Computed values

rhombohedral SbInPAs in R3m | vdW-DF-C09 (remark: doubtful: the cells may differ in a second way, such as a distortion that only some of them made, so their differences needn't come from the stated change) | V/N 29.8 Å^3/atom
rhombohedral Pd₂CoIrSc₄ in R3̄m | DFT-PBEsol | density of states N(E) averaged over approximately EF ± 0.2 eV 0.573 states/eV per atom
tetragonal Al₄Ni₂PtCo in P4mm | SevenNet-0 (machine-learned potential) (remark: without LO-TO splitting) | highest-frequency Γ mode without LO–TO splitting 325 1/cm
La2Cu2AlGa5 in Amm2, +2.4% uniaxial strain along [001] | DFT-r2SCAN | density of states N(E) averaged over approximately EF ± 0.2 eV 0.313 states/eV per atom | total energy per atom referenced to zero strain 3.129 meV/atom | uniaxial stress (tension positive) 2.027 GPa
hexagonal NaKRbSb in P6₃mc | TASK | harmonic mean of the directional hole effective masses 1.068 m₀
monoclinic SnTl₂F₂Cl₄ in C2/m, +2% (001) biaxial strain, out-of-plane dimension fixed | vdW-DF-cx | harmonic mean of the directional hole effective masses 0.828 m₀
C32H22Br2O2 in P-1 | r2SCAN+D3(BJ) | longest O–X distance (X = first-shell neighbor) 1.207 Å
cubic Sc₄PbBaO₈ in F4̄3m | DFT-HSE06 | calculated min. direct gap 4.046 eV